DFT results

We ran r2SCAN on Ga diffusion along the coincidence interface of Rh(111) with O-terminated α-quartz SiO2(0001) (matched at 13:4 surface cells, rotated by 13.9°, SiO2 strained by -1.5% and -1.5%) (remark: this method missed its lab check; an idealized interface) and found that its Q = E_f + Em along [-101] (E_f = 0 if no defect must form) is 1.56 eV, its Q = E_f + Em along [1-21] (E_f = 0 if no defect must form) is 1.56 eV, its activation energy difference relative to bulk diffusion, along the easiest direction is -1.81 eV and its Qgb − Qv + E_seg (minimum over directions, E_seg < 0 for segregation) is -2.48 eV. When a Ga atom (bonded to 4 O; 3.65 Å from the defect) at an O vacancy (charge +2; the missing O was bonded to 2 In and 1 Ga; nearest metals Ga at 2.3 Å, In at 2.5 Å, Zn at 2.6 Å, In at 2.9 Å and Zn at 3.2 Å) in amorphous InGaZnO4 quenched at 3 K/ps is calculated with r2SCAN (remark: such values missed their lab check; a learned potential made the glass; includes a lasting rearrangement of the glass), the ⁷¹Ga C_Q is 13.0 MHz and the quadrupolar asymmetry parameter ηQ is 0.79. We ran r²SCAN+rVV10 on a C atom (bonded to 3 H and N; one of 6 alike) of intact adsorbed HfCp(NMe2)3 on clean InP(110) (coverage 0.68 per nm²) and found that its shortest C-H bond distance is 1.09 Å, its maximum C–H bond length is 1.10 Å, its C-N bond distance is 1.45 Å and its z − z(top heavy atom of the adsorbate-free surface) is 5.7 Å. When an In atom (bonded to 5 O at 2.08 to 2.16 Å) in amorphous InGaO_x (In/Ga = 1/5) (defect-free, quenched sample 6) is calculated with r²SCAN with semicore states (remark: such values missed their lab check, which had only other elements; a learned potential made the glass), the quadrupole coupling constant C_Q of ¹¹⁵In is 314 MHz.